Calculated properties

When a nanosheet of BiSbSe3 (R3m) (number of layers: 3) is calculated with r2SCAN+D4 (remark: doubtful), the VBM depth below vacuum is 5.51 eV. We ran DFT-PBEsol on the ordered InP0.75As0.25 (010) surface (Cm) (slab thickness = 4.2 Å) and found that its VBM depth below vacuum is 5.52 eV. We ran r2SCAN+rVV10 on the SnPbTe2 (010) surface (C2/m) (slab thickness = 4.6 Å) and found that its VBM depth below vacuum is 4.68 eV. When the ordered In0.8Al0.2As (11-20) surface (R3m) (slab thickness = 4.3 Å) is calculated with DFT-PBE, the VBM depth below vacuum is 5.21 eV.